According to DFT-r2SCAN, lanthanum manganese nitride (LaMnN2) (space group Pmmn) has a largest atomic moment of 2.94 μB, a magnetisation of 0.00 T and a lead of parallel spins over the best other order of -193 meV per magnetic atom. According to DFT-r2SCAN, KBa7W8O32 (space group I-4) (remark: the magnetic order is undecided) has a largest atomic moment of 0.05 μB, a magnetisation of 0.01 T, a size of the spin polarisation at Fermi level of 80 % and a lead of parallel spins over the best other order of 1 meV per magnetic atom. According to DFT-r2SCAN, Y2Co2In intermetallic (space group P4/mbm) has a largest atomic moment of 1.52 μB, a magnetisation of 0.22 T, a size of the spin polarisation at Fermi level of 30 % and a lead of parallel spins over the best other order of 5.4 meV per magnetic atom. According to r²SCANh, Ag8CoS8Sn3Te4 (space group Fmm2) has a largest atomic moment of 2.44 μB and a magnetisation of 0.06 T. According to DFT-r2SCAN, Cu3Li4Ni3O16Te2 (space group Cm) (remark: the magnetic order is undecided) has a largest atomic moment of 0.88 μB, a magnetisation of 0.13 T, a size of the spin polarisation at Fermi level of 96 % and a lead of parallel spins over the best other order of -2 meV per magnetic atom. At the DFT-r2SCAN level, Ni2TiO4 (space group Fd-3m) (remark: the magnetic order is undecided) shows a largest atomic moment of 1.63 μB, a magnetisation of 0.65 T and a lead of parallel spins over the best other order of 0.0 meV per magnetic atom. At the DFT-r2SCAN level, gadolinium scandium molybdenum oxide (Gd3ScMo6O24) (space group P1) (remark: the magnetic order is undecided) shows a largest atomic moment of 6.88 μB, a magnetisation of 0.54 T and a lead of parallel spins over the best other order of 0.0 meV per magnetic atom. At the DFT-r2SCAN level, AsB16Co15 (space group Cm) (remark: the magnetic order is undecided) shows a largest atomic moment of 0.32 μB, a magnetisation of 0.04 T, a size of the spin polarisation at Fermi level of 1 % and a lead of parallel spins over the best other order of -1 meV per magnetic atom. At the DFT-r2SCAN level, MgCoNi (space group Amm2) shows a largest atomic moment of 1.87 μB, a magnetisation of 0.61 T, a size of the spin polarisation at Fermi level of 45 % and a lead of parallel spins over the best other order of 15 meV per magnetic atom. At the DFT-r2SCAN level, LiAg7Cr8Hf8S32 (space group Fmm2) shows a largest atomic moment of 2.79 μB, a magnetisation of 0.00 T and a lead of parallel spins over the best other order of -8 meV per magnetic atom. According to DFT-r2SCAN, Fe3Pd4Cu intermetallic (space group P4/mmm) has a largest atomic moment of 3.31 μB, a magnetisation of 1.15 T, a size of the spin polarisation at Fermi level of 58 % and a lead of parallel spins over the best other order of 5 meV per magnetic atom. According to DFT-r2SCAN, CeCu2Sn2 intermetallic (space group P4/nmm) has a largest atomic moment of 1.03 μB, a magnetisation of 0.00 T, a size of the spin polarisation at Fermi level of 0.00 % and a lead of parallel spins over the best other order of -5 meV per magnetic atom. At the r²SCAN+U+rVV10 level, inverse spinel FeGa2O4 (space group Imma) shows a largest atomic moment of 3.43 μB, a magnetisation of 0.00 T and a lead of parallel spins over the best other order of -24 meV per magnetic atom. At the r²SCAN+U level, cobalt titanium oxide (CoTi2O5) (space group Cmcm) shows a largest atomic moment of 2.54 μB, a magnetisation of 0.00 T and a lead of parallel spins over the best other order of -12 meV per magnetic atom. At the DFT-r2SCAN level, MnCoSn4 (space group I422) shows a largest atomic moment of 3.27 μB, a magnetisation of 0.00 T, a size of the spin polarisation at Fermi level of 0.00 % and a lead of parallel spins over the best other order of -57 meV per magnetic atom. According to r²SCAN+U, BMn2O4 (space group P21/c) has a largest atomic moment of 4.16 μB, a magnetisation of 0.00 T and a lead of parallel spins over the best other order of -13 meV per magnetic atom.